Simulation summary

With PBEsol, we obtain for rock-salt scandium arsenide a DOS near EF (about ±0.2 eV) of 0.138 states/eV per atom, a Drude ħω_p (rms average over x, y and z) of 3.143 eV and an orientationally averaged ρλ figure of merit of 36.84 10⁻¹⁶ Ω m².

Calculations on TiWO5 in Pmc21 with r2SCAN (remark: doubtful) yield a directionally averaged hole effective mass (harmonic mean) of 1.836 m_0.

With PBE+U, we obtain for Fe2O6PbSn in Fm-3m, No. 225 a net spin moment of 0.82 μB/atom.

With PET-OMAD-S (machine-learned potential), we obtain for Ta3WC2N2 in Cm (+2.4% biaxial strain in the (100) plane) a cell volume per atom of 11.1 Å³/atom.